## BaPdGeSi₂ (I4mm), (100) facet, 8.8 Å thick
DFT-LDA results
remark: doubtful: it includes the strain energy of another functional's geometry
surface energy: 0.99 J/m²

## fluorite-type PtAl2 (Fm-3m), Fe substituting for Pt, 1 in 16
GAM results
density of states N(E) averaged over approximately E_F ± 0.4 eV: 0.407 states/eV per atom
spin polarization near the Fermi level: -7.52 %
maximum atom-resolved spin moment: 2.002 Bohr magnetons

## beta-TaNO, (100) facet, 4.9 Å thick
HSE06 hybrid DFT results
mean NN distance: 1.948 Å
slab thickness d between the centres of the outermost atoms: 4.120 Å
minimum atomic pair distance r_min: 1.886 Å

## HfZrSbAs (P-6m2), (11-20) facet, 9.7 Å thick
HSE06 hybrid DFT results
density of states N(E) averaged over approximately E_F ± 0.2 eV: 0.331 states/eV per atom

## indium gallium aluminum arsenide (InGa₃Al₂As₆) (C2)
r2SCAN meta-GGA results
lattice parameter a: 12.82 Å
b-axis length: 5.743 Å
unit-cell parameter c: 8.120 Å

## Ta4Nb5 (P-3m1), Pb substituting for Ta (next to 8 Nb), 1 in 16
HSE06 hybrid DFT results
remark: doubtful: it includes the strain energy of another functional's geometry
energy of substitution: 0.13 eV

## Sr-Y-Ga compound SrYGa₄ (I-4m2), lanthanum on the strontium site (LaSr), sublattice concentration 1/5
r2SCAN+SOC results
remark: doubtful: it includes the strain energy of another functional's geometry
energy of substitution: -0.87 eV

## rhodium bismuth sulfide (RhBiS₂) (R-3m), neutral sulfur on the rhodium site (SRh), 28-atom supercell
DFT (PBEsol) results
density of states N(E) averaged over approximately E_F ± 0.4 eV: 0.309 states/eV per atom

## chromium nitride (CrN₂) (P-6m2), (11-20) facet, 5.4 Å thick
r2SCAN meta-GGA results
remark: doubtful
mean NN distance: 1.502 Å
slab thickness d between the centres of the outermost atoms: 4.152 Å
minimum atomic pair distance r_min: 1.236 Å

## mercury selenide (HgSe) (P4₂/mnm), silver on the mercury site (AgHg), sublattice concentration 1/16
DFT-LDA results
remark: doubtful: it includes the strain energy of another functional's geometry
energy of substitution: 0.85 eV

## Ba2ZrFeO6 (I4/mmm), neutral Ba vacancy, 30-atom cell, from the pure elements
HSE06 hybrid DFT results
remark: doubtful: it includes the strain energy of another functional's geometry
formation enthalpy: 9.19 eV

## CdZn₂S₂Se (R3m), neutral zinc vacancy (VZn) (next to 4 S), 24-atom supercell
DFT (PBEsol) results
theoretical width of the largest electronic gap close to E_F: 1.243 eV
theoretical electronic gap between occupied and empty levels: 0.000 eV